DFT results

When Al5Co4Si3 in P-43m, no. 215 is calculated with GAM, the bulk modulus is 153 GPa.
When Ru3V2 in I4/mmm, no. 139 is calculated with PET-OMat-S (machine-learned potential), the bulk modulus is 231 GPa.
We ran PET-OMat-S (machine-learned potential) on Ge2Pt4Zn in P4/mmm, no. 123 and found that its bulk modulus is 162 GPa.
We ran PBEsol on C2NbTa in P-6m2, no. 187 and found that its bulk modulus is 261 GPa.
We ran MACE-MPA-0 (machine-learned potential) on BaO3Sr2 in Immm, no. 71 and found that its bulk modulus is 78 GPa.
When Cs2KLa3SeTe5 in P1, no. 1 is calculated with PET-MAD-S 1.6 (machine-learned potential), the bulk modulus is 27 GPa.
When As4GeMg2Pb in I-4, no. 82 is calculated with WC, the bulk modulus is 50 GPa.
When Ga4NbPd4Zr3 in Cm, no. 8 is calculated with PBEsol, the bulk modulus is 152 GPa.
We ran GAM on GaKSi in P-6m2, no. 187 and found that its bulk modulus is 33 GPa.
We ran PBEsol on CaHSbZn in R-3m, no. 166 and found that its bulk modulus is 49 GPa.
We ran PBEsol on SnPb3Te4 in Pm-3m and found that its bulk modulus is 46 GPa.
When MnW3V8 in P-4m2 is calculated with PBEsol, the bulk modulus is 223 GPa.
We ran MACE-MPA-0 (machine-learned potential) on Pb5SrTe6 in C2/m, no. 12 and found that its bulk modulus is 37 GPa.
When Ge2Ir6Si in P-6, no. 174 is calculated with PBEsol, the bulk modulus is 254 GPa.
We ran PET-OMAD-S (machine-learned potential) on HgTe2Zr in R-3m, no. 166 and found that its bulk modulus is 30 GPa.
We ran PET-OMat-S (machine-learned potential) on YRu2Sb2 in I4/mmm and found that its bulk modulus is 114 GPa.